| Compound | Case | Theory | Remark | log10 θ_eq of the intact molecule at 250 °C, neglecting reactions |
|---|---|---|---|---|
| amorphous SiO2 with 4.1 OH per nm² | butanal adsorbed, 1.45 nm² cell, gas at 10 Pa | transition-state theory on rev-vdW-DF2//r²SCAN+rVV10 | not checked against measurements; one patch of a glass that a learned potential made; the slab has a lower form | -3.6 |
| bare Ru(0001) | (cyclopentadienyl)tris(dimethylamido)hafnium adsorbed on a full inhibitor layer of benzenethiol (bound by PhSH → C6H5* + S* + ½ H2; 1.9 per nm²), 1.57 nm² cell, gas at 10 Pa | transition-state theory on rev-vdW-DF2//r²SCAN+rVV10 | not checked against measurements; with estimated vibrations | -8.4 |
| W (110), bare | (cyclopentadienyl)tris(dimethylamido)hafnium adsorbed on a full inhibitor layer of CF3COOH (bound by CF3COOH → C2OF3* + O* + ½ H2; 3.4 per nm²), less one molecule per cell,, 1.48 nm² surface unit cell, gas-phase pressure of 10 Pa | transition-state theory on r²SCAN+rVV10 | not checked against measurements; with estimated vibrations | -5.1 |
| a-Si₃N₄ with 4.3 NH₂/nm² and 4.3 NH/nm² | bis(ethylcyclopentadienyl)ruthenium adsorbed, 1.16 nm² surface unit cell, gas-phase pressure of 10 Pa | transition-state theory on ωB97M-V//r²SCAN+rVV10 | not checked against measurements; crowded by its periodic images; one patch of a glass that a learned potential made; the slab has a lower form | -4.5 |